Simulation summary

r²SCAN with spin–orbit coupling gives C₁₈H₁₄N₄S₃ (C2/c) an E_g (r2SCAN+SOC) of 1.85 eV.

r2SCAN predicts that Ti₆Fe₅Zn (Immm) has a minimum Ti–Fe interatomic distance of 2.57 Å and a minimum Ti–Zn interatomic distance of 2.65 Å.

r2SCAN predicts that BaZr₅N₇ (Cmcm) has an optical reflectivity R at 450 nm of 30 %, an optical reflectivity R at 550 nm of 23 %, an optical reflectivity R at 633 nm of 19 % and an optical reflectivity R at 650 nm of 19 %.

r2SCAN gives Hf2Rh5GaB2 (P4/mbm) a plasma energy of 3.96 eV, an RMS Fermi velocity of 4.47 ×10⁵ m/s, an interconnect figure of merit ρλ of 15.8 ×10⁻¹⁶ Ω m², a smallest intraband plasma frequency of 1.99 eV, a maximum plasma frequency of 6.26 eV and a resistivity scaling figure of merit ρλ for the best axis of 6.87 ×10⁻¹⁶ Ω m².